h-MgO (P63/mmc), (11-20) surface, 5.2 Å film; rigid-ion Morse (force field); surface energy per unit area: 1.17 J m⁻²; vs experimental value: MgO (Fm-3m): surface energy 1.2 J/m² (single crystal, solid-vapour)
2H-metallic silver, (0001) surface plane, 18.8 Å thick layer; PET-MAD-S 1.6 (machine-learned potential); surface energy per unit area: 0.90 J m⁻²; vs experimental value: Ag (Fm-3m): mean surface energy 1.14 J/m² (crystal-vapour)
tetragonal Cu₂Pt (I4/mmm, No. 139), (100) surface plane, 6.9 Å thick layer; DFT-LDA; electron work function: 4.97 eV
elemental silicon-III, (110) surface plane, 7.1 Å layer with hydrogen surface passivation; PET-OMat-S (machine-learned potential); surface formation energy with respect to the bulk and H₂ molecules: 0.029 J m⁻²
MgCd2Zn3O6 (P3m1); GGA-PBE; single-crystal elastic constant C13: 83.22 GPa; single-crystal elastic constant C33: 188.3 GPa; single-crystal elastic constant C44: 25.66 GPa
rhombohedral Mg₂GeHfO₆ (R3, No. 146), gallium-on-hafnium substitution, on 1 of 4 sublattice sites; PET-OMat-S+D3(BJ) (machine-learned potential); energy of substitution: 6.07 eV
rhombohedral Al₅InN₆ (R3, No. 146), neutral vacancy on the nitrogen sublattice (site 4 of 4), 24-atom host supercell, chemical potentials taken from the elemental phases; DFT-LDA (remark: doubtful: it includes the strain energy of another functional's geometry); energy of formation: 6.50 eV
trigonal AlMg₅Sr₃Sb₆ (P31m, No. 157), middle dopant–dopant configuration; GGA-PBEsol; a-axis lattice constant: 8.164 Å; length of lattice vector c: 15.23 Å; d_min(Al–Al): 4.714 Å
SnGe, (100) film, about 11 Å thick, with Si for the outermost Sn; GGA-PBEsol; DOS near EF (about ±0.2 eV): 0.433 states/eV per atom
CuNi₃Pt₂, (001) film, ~12 Å slab cut parallel to {101} of the tetragonal parent structure, with Pd occupying the outermost Ni sites; DFT-LDA (remark: doubtful); electron work function: 5.76 eV
tetragonal CuAl (P4/mmm, No. 123), (110) surface plane, 11.8 Å thick layer; GGA-PBEsol; electron work function: 4.54 eV
hexagonal Cr₂SbTe (P-6m2, No. 187), (11-20) surface plane, 6.0 Å thick layer; DFT-LDA; DOS near EF (about ±0.2 eV): 0.626 states/eV per atom; electron spin polarization in an energy window around EF: 17.39 %; highest spin magnetic moment among all atomic sites: 3.255 Bohr magnetons
hexagonal VGaC₂ (P6₃mc, No. 186); PW91; directional harmonic mean hole mass ⟨1/mh*⟩⁻¹: 0.776 m0
Zn3NiTiSiO8 (R3m); GGA-PBEsol; crystallographic density Dx: 5.417 g/cm³; mean nearest-neighbor separation: 1.830 Å; a-axis lattice constant: 5.849 Å; length of lattice vector c: 14.24 Å; mean separation ⟨d⟩ between nickel and its 6 closest neighbors: 2.067 Å; mean separation ⟨d⟩ between zinc and its 6 closest neighbors: 2.092 Å
orthorhombic NbTiGe₄ (F222, No. 22), (110) surface plane, 8.6 Å thick layer; r²SCAN (remark: doubtful: it includes the strain energy of another functional's geometry); surface energy per unit area: 1.84 J m⁻²
orthorhombic ordered NiGe₀.₅Si₀.₅ (Pmn2₁, No. 31), (100) surface plane, 5.1 Å thick layer; RPBE; electron work function: 4.37 eV
rhombohedral AlBi₂ScO₆ (R3, No. 146), neutral interstitial lithium, supercell size: 40 atoms; GGA-PBEsol; maximum host-atom displacement: 0.449 Å
orthorhombic ordered Sn₀.₅Ge₀.₅Se (Pmc2₁, No. 26), sheet, 2 layers thick; rev-vdW-DF2; theoretical energy gap: 0.76 eV
monoclinic ZrGe₂SiO₈ (P2/m, No. 10); SevenNet-l3i5 (machine-learned potential); atomic volume: 10.1 Å^3/atom
rhombohedral B₄N₃P (R-3m, No. 166), sheet, 5 layers thick; r2SCAN+D3(BJ) (remark: doubtful); electron affinity: 2.93 eV
WMoN2 (P3m1), neutral Mo vacancy (site 2 of 2), 32-atom cell, from the pure elements; r²SCAN (remark: doubtful: it includes the strain energy of another functional's geometry); energy of formation: -0.36 eV
monoclinic ordered Ge₀.₅Si₂.₅N₄ (Pm, No. 6), carbon-on-nitrogen substitution (site 7 of 8), doped with 12.5% carbon; GGA-PBEsol; a-axis lattice constant: 7.732 Å; b-axis length: 2.977 Å; length of lattice vector c: 7.693 Å; average of the 3 shortest interatomic distances from the doping site: 1.815 Å; volume change per atom: 2.610 %
trigonal NbHfN₂ (P-3m1, No. 164), (11-20) surface plane, 6.0 Å thick layer; DFT-LDA; mean nearest-neighbor separation: 2.080 Å; slab thickness between the outermost nuclei: 4.515 Å; shortest interatomic distance: 1.993 Å
AuCu3-type Ga₃Lu, neutral interstitial gallium, 32-atom supercell, Lu-rich conditions; SCAN (remark: doubtful: it includes the strain energy of another functional's geometry); energy of formation: 1.60 eV